First-principles data

## reaction Ir(EtCp)(CO)2* → Ir(CO)2* + (EtCp)* on Ir(111) precovered with 5.6 NH per nm², slab cell with a surface area of 1.61 nm²
optB88-vdW//rev-vdW-DF2 results
remark: the same calculation in rev-vdW-DF2 missed its lab check on clean surfaces' barriers; the layer has a lower arrangement that the search missed; the barrier may be too high, as the path starts above the reactants' lowest state; the layer rearranges into a higher form than its reference, and a lower one may exist; the search may have missed a lower arrangement of the layer; no saddle, and the path may rise further
energy of the highest point on the proposed path relative to the gas-phase reactant: -1.91 eV

## Re adatom on a free-standing 1H-MoSe₂ monolayer containing a single top-layer Se vacancy
rev-vdW-DF2 on r2SCAN+rVV10 geometries results
remark: the same calculation in r2SCAN+rVV10 missed its lab check; the top is a crossing of two electronic states
E_TS (through-sheet penetration, free atom = 0): -1.24 eV
energy difference between the penetration transition state and an adatom on the pristine sheet, positive if the transition state is higher: 0.16 eV

## [Fe(C₃H₂O₄)₃]³⁻ trianion in the aqueous phase, octahedral, sextet, ligand bound by 6 carboxyl O; ligand, in any protonation state: malonate
ωB97M-V/SMD//B3LYP-D4 with no outer waters results
ε_HOMO: -9.655 eV
LUMO level (possibly a diffuse orbital): -0.591 eV
ΔG_solv (implicit solvent): -1382.4 kJ mol⁻¹
electric dipole moment with respect to the center of mass: 4.50 D

## the reaction Al(N(CH3)2)Cl2* → Al(N(CH3)2)Cl* + Cl* on Al/Cu-terminated θ-CuAl2(101)
optB88-vdW//rev-vdW-DF2 results
remark: this method puts whole depositions too far uphill
Δ_rE for separately adsorbed species: 0.24 eV

## clean β-Si₃N₄(0001) surface, C atom (bonded to 2 H and C, and to Si of the surface) of intact adsorbed GaEt3, at a coverage of 0.67/nm²
HSE06 ΔSCF on r2SCAN+rVV10 geometries results
remark: its lab check passed, but had no case like this; the surface is metastable, as it has a lower form; partly dissociated, with a bond stretched by over 18%; at best metastable, as a reacted form is lower
binding energy E_b of the carbon 1s level with respect to the vacuum level of the surface without adsorbates (calibrated to one measured line): 290.12 eV

## aqueous AlCl₂(H₂O)-NHAl(OH)₂(H₂O) + HF reaction (Al–N cleavage, AlN cluster model), microsolvated by 3 extra waters, 1 mol/L etchant, metal binds the entering ligand first
r2SCAN-D4/SMD//B3LYP-D4 results
remark: this method missed its lab check; includes the metal's uptake of water; the metal may hold too few waters; forms with a further bridge, which can be much lower, were left out
Gibbs energy change ΔG for forming the prereaction complex from the separated reactants at 25 °C: -24.5 kJ mol⁻¹
Gibbs free energy of the first transition state (Al-F bond formation and H transfer) relative to the separated reactants at 25 °C: 5.2 kJ mol⁻¹
free energy at 25 °C of the intermediate with the bond unbroken and a new non-aqua ligand on the metal centre, relative to the isolated reactants: -48.6 kJ mol⁻¹
free energy of the second transition state (Al–N bond breaking) relative to the isolated reactants at 25 °C: 8.4 kJ mol⁻¹
product-complex free energy at 25 °C, referenced to the free reactants: -106.1 kJ mol⁻¹

## wet-etch reaction in which liquid water breaks the Si-Si bond of silicon modeled as a Si(OH)₃-SiF₃ cluster, 3 additional explicit water molecules, pure water, associative mechanism
PBE0-D3(BJ)/SMD//B3LYP-D4 results
remark: this method missed its lab check
product-complex free energy at 25 °C, referenced to the free reactants: -92.6 kJ mol⁻¹

## RuTi (space group Pm-3m, #221), Au diffusion via vacancies, substitutional on the Ru site, paired with V_Ru
PBEsol on r2SCAN geometries results
remark: not checked against measurements; an upper bound; activation energies built on it missed their lab check
migration barrier in all three dimensions: 4.02 eV
maximum saddle-point energy of the dopant-moving jumps, with the lowest dopant–vacancy pair as zero: 3.93 eV

## HfO₂ glass, reaction Hf-O + H2S → Hf-SH + H-O of one molecule with one Hf-O bond, one bond chosen for a low-lying TS, d(Hf–O) = 2.12 Å, ∠Hf–O–Hf = 103° and 141° from this bond, 7 O on the attacked Hf, 3 Hf on the leaving O
PBE0-D3(BJ) on r2SCAN+rVV10 geometries results
remark: barely checked against measurements; a learned potential made the glass; other bonds change too; probably about 0.2 eV too low, to judge by coupled cluster on molecules; the search is unsure in glasses with a metal; the attacked bond doesn't fully break; a higher saddle may lie on the way
relative TS energy ΔE_TS (w.r.t. the gas-phase reactant and guest-free glass): 1.03 eV
activation barrier ΔE‡ referenced to the molecule's most stable precursor state at the bond: 0.87 eV

## NH₂/H-terminated GaN(10-10) (one NH₂ on each top-layer Ga, one H on each top-layer N), surface N atom (bonded to 3 H and Ga; donating an H bond to Br, donating an H bond to N; 0.1 Å above the adsorbate-free surface's top heavy atom) beside reacted HBr (split into Br (with no bond to the surface) and H (on N)), at a coverage of 1.01/nm²
PBEsol ΔSCF on r2SCAN+rVV10 geometries results
remark: its lab check passed, but had no case like this; other products may be lower
binding energy E_b of the nitrogen 1s level with respect to the vacuum level of the surface without adsorbates (calibrated to one measured line): 404.00 eV
binding energy offset of the nitrogen 1s photoemission peak from the substrate's own peak: 2.77 eV

## amorphous oxide with a metal composition of In:Ga:Zn = 4:1:1, O atom (of those within 4 Å) whose 1s level changes most at an O vacancy (charge 0)
r2SCAN with a full core hole results
remark: such values missed their lab check; a learned potential made the glass; some sites may ionize in a larger cell; some sites aren't minima in HSE06; some sites include a lasting rearrangement of the glass
site-matched ΔE_0 of the O K edge onset relative to the pristine host, averaged over 3 sites bonded to 3 In: -0.14 eV
mean shift of the O K-edge absorption onset for the 3 sites coordinated by 3 In and 1 Zn, relative to the same atom in the defect-free structure: -0.70 eV
site-matched ΔE_0 of the O K edge onset relative to the pristine host, averaged over 6 sites bonded to 4 In: -0.36 eV
shift of the intensity-weighted mean energy of the oxygen K-edge absorption from the same atom's defect-free value, averaged across 25 sites: -0.10 eV
defect-induced shift of the O K-edge XAS centroid for the same atom (lowest of 25 sites): -0.36 eV
shift in the center of gravity of the O K-edge absorption spectrum relative to the same atom in the defect-free structure, highest value among 25 sites: 0.31 eV

## CoSi₂ (space group Fm-3m, #225), one F atom captured by the Co monovacancy
r2SCAN+rVV10 on rescaled r2SCAN geometries results
remark: not checked against measurements
common logarithm of the vacancy content per matrix atom that puts half of the F in F–vacancy complexes at 100 °C: -16.8
common logarithm of the vacancy content per matrix atom that puts half of the F in F–vacancy complexes at 400 °C: -9.3
common logarithm of the vacancy content per matrix atom that puts half of the F in F–vacancy complexes at 800 °C: -5.8

## 2H-MoS₂, O dopant on a S site neighboring a F dopant on a S site, 2H polytype, at the measured lattice, charge -1, Cs symmetry, local vibrational mode: the 2nd highest of 4
r²SCAN results
remark: may lie within the host's longitudinal optical band
fraction of the mode's kinetic energy localized on the defect's O atom: 0.87
squared amplitude of the normalized mass-weighted eigenvector on a Mo atom 2.06 Å from the defect O: 0.05
squared amplitude of the normalized mass-weighted eigenvector on a Mo atom 2.07 Å from the defect O: 0.05
vibration angle of the defect's O atom with respect to the c-axis: 89 deg

## CuLaP₂S₆ (monolayer, CuInP₂S₆-type), dipole-down state, relaxation started from a polar geometry
LDA results
remark: not checked against measurements; another form is lower than the polar one
lattice constant a: 6.154 Å
thickness between the outermost atomic planes: 3.31 Å
vertical electric polarisation P_2D (upwards taken as positive): -1.86 pC/m
electrostatic potential step ΔV (upper minus lower vacuum): -0.210 V

## aqueous scission of the Si-Si bond in SiHF-Si by HF together with H₃O⁺ on the edge of a 10-atom silicon cage terminated with H, a cluster model of Si (100), 3 extra explicit H2O, [preassociated etchant] = 1 M, associative mechanism
r2SCAN-D4/SMD//B3LYP-D4 results
remark: this method missed its lab check
Gibbs energy change ΔG for forming the prereaction complex from the separated reactants at 25 °C: 32.8 kJ mol⁻¹
free energy ΔG of the reaction intermediate referenced to infinitely separated reactants (adduct, 25 °C): 52.1 kJ mol⁻¹
Gibbs free energy of TS2 (Si–Si cleavage with 2 H transfers) relative to the separated reactants at 25 °C: 100.8 kJ mol⁻¹
product-complex free energy at 25 °C, referenced to the free reactants: -52.2 kJ mol⁻¹

## INT3 species formed when aqueous HF₂⁻ cleaves the Si-N bond of the silicon nitride cluster model Si(NHSiH₃)₂(NH₂)-NHSiH₃, 3 further explicit waters, etchant at 1 mol/L, associative path; at this point: adduct
ωB97M-V/SMD//B3LYP-D4 results
Si–N(leaving group) Wiberg bond index: 0.55